- CoPtAgCu (Pmm2), on the lattice of CoNiAgCu: DFT (LDA) magnetization M 0.34 μ_B/atom
- Y3Co2Zn (P4/mmm): GAM magnetization M 0.14 μ_B/atom
- Y2VNiO6 (R-3): DFT (r2SCAN) (remark: doubtful) magnetization M 0.10 μ_B/atom
- BiVCl6 (R-3), +1% uniaxial strain along [0001]: DFT (LDA) magnetization M 0.25 μ_B/atom
- Cu2MnGeS4 (I-42m), +2% biaxial strain in the (001) plane: rVV10 magnetization M 0.62 μ_B/atom
- Hf2CrN (P63/mmc): hybrid DFT (HSE06) (remark: not the ground state) magnetization M 0.71 μ_B/atom
- BaCoO2H (P4/mmm): WC magnetization M 0.41 μ_B/atom
- Ru3PtNi2 (P3m1): hybrid DFT (HSE06) magnetization M 0.50 μ_B/atom
- iron thioindate (I-4), -1% biaxial strain in the (110) plane: DFT-PBEsol magnetization M 0.57 μ_B/atom
- Rb3OsO4 (I4/mmm): DFT-PBEsol magnetization M 0.12 μ_B/atom
- CsErSe2 (R-3m): hybrid DFT (HSE06) magnetization M 0.75 μ_B/atom
- GdNi2P2 (I4/mmm), -0.8% uniaxial strain along [100]: DFT (r2SCAN) magnetization M 1.40 μ_B/atom
- Mn2ZrCSi (Cmcm), spins ferromagnetic: DFT (r2SCAN) (remark: doubtful) magnetization M 0.69 μ_B/atom
- Cs2NiF4 (I4/mmm): r2SCAN+rVV10 magnetization M 0.00 μ_B/atom
- Fe6InSb (P4/mmm), +1.2% biaxial strain in the (001) plane: DFT-PBEsol magnetization M 1.67 μ_B/atom
- Cs2NaMnH6 (P-3m1): DFT-PBEsol magnetization M 0.20 μ_B/atom
- Fe3CoPdMn (P3m1), at 10 GPa: hybrid DFT (HSE06) magnetization M 2.48 μ_B/atom
- PdPt2Ni4 (C2/m): DFT-PBEsol magnetization M 0.50 μ_B/atom
- FeIr2Ga (Fm-3m), at 6 GPa: DFT (r2SCAN) magnetization M 1.12 μ_B/atom
- Ni8N (Fm-3m), spins ferromagnetic: hybrid DFT (HSE06) magnetization M 0.58 μ_B/atom
- PtCo2Pd (P3m1): HSEsol magnetization M 1.15 μ_B/atom
- Ti2Fe2In (P4/mbm): DFT (r2SCAN) (remark: doubtful) magnetization M 0.59 μ_B/atom
- ZrRuCoAl (F-43m), on the lattice of ZrRuCoGa: DFT-PBEsol magnetization M 0.00 μ_B/atom
- Mg3MnN2O (P4/mmm): hybrid DFT (HSE06) magnetization M 0.63 μ_B/atom
- scheelite ErAsO4, on the lattice of GdAsO4: r2SCANh magnetization M 0.50 μ_B/atom
- ReNiSn (P-43m), at 20 GPa: LDA (VWN) magnetization M 0.00 μ_B/atom
- MnPt7Si2 (I4/mmm), -3% uniaxial strain along [001]: WC magnetization M 0.43 μ_B/atom
- RbMnBi (P4/nmm): DFT (LDA) magnetization M 0.00 μ_B/atom
- D023 MnPd3, +1% biaxial strain in the (100) plane: DFT-PBEsol magnetization M 1.14 μ_B/atom
- Mn12Si5 (R32): BEEF-vdW magnetization M 0.99 μ_B/atom
- TiNbMn4 (F-43m): r2SCAN+rVV10 (remark: doubtful) magnetization M 0.91 μ_B/atom
- Mg2CuF8 (C2/m): DFT-PBEsol magnetization M 0.09 μ_B/atom